Simulation summary

formula  case  method  remark  impurity segregation energy with respect to a substitutional lattice site in bulk TiSi₂ (negative if bound) [eV]
Sn replacing Si at the (131) twin boundary in C54-phase TiSi₂  substituting for Si 0.4 Å from the boundary plane, one solute atom per 0.73 nm², with a the shortest axis and c the longest  r²SCAN  not checked against measurements  -0.03